Crystal & Symmetry & Case & Theory & Remark & Result \\
\hline
TaNbO$_{5}$ & Pm & - & GW (G0W0 from PBE) & - & calculated direct band gap 3.619 eV \\
Co$_{3}$NiSi$_{4}$ & R3 & +1.2% [0001] uniaxial strain & AM05 & - & mean atomic volume 10.7 Å³ per atom \\
InGaS$_{3}$ & C2/m & - & DFT-PBEsol & without LO-TO splitting & ω$_{max}$(Γ) 358 cm-1 \\
InAl$_{2}$N$_{3}$ & Cmc2$_{1}$ & - & DFT-r2SCAN & - & mean atomic volume 11.9 Å³ per atom \\
FeGa$_{2}$Te$_{4}$ & P$\bar{4}$2m & - & SevenNet-0 (machine-learned potential) & not the ground state & mean atomic volume 31.4 Å³ per atom \\
HfSi$_{5}$C$_{6}$ & P3m1 & - & DFT-r2SCAN & - & electron effective mass m* 0.93 m₀ \\
B2NP & P-6m2 & - & DFT (LDA) & - & calculated energy gap 0.35 eV \\
ordered AlP$_{0.75}$As$_{0.25}$ & Amm2 & - & DFT-r2SCAN & - & electron effective mass m* 0.31 m₀ \\